Computed values

compound & symmetry & system & method & result \\
\hline
WTiO4 & Pmn21 & - & PET-MAD-S 1.6 (machine-learned potential) & Hill shear modulus 114.7 GPa; E$_{Hill}$ 295.2 GPa \\
Cd$_2$ZnS$_2$Se & I-4m2, tetragonal & -1% (001) biaxial strain & LDA & ΔE vs. the undeformed cell 0.863 meV/atom; ⟨σ$_∥$⟩ (tension positive) -0.595 GPa \\
Sb$_2$AlP$_3$ & Cc, monoclinic & in the unit cell of In$_2$AlP$_3$ & LDA & electronic density of states near the Fermi level (within about 0.4 eV) 0.339 states/eV per atom \\
Pd$_2$GeSi & Pmn2$_1$, orthorhombic & +2% biaxial strain parallel to (100), zero out-of-plane strain & PBEsol & mean NN distance 2.488 Å; minimum first-shell distance around Si 2.447 Å; distance from silicon to the furthest atom in its first coordination sphere 2.916 Å \\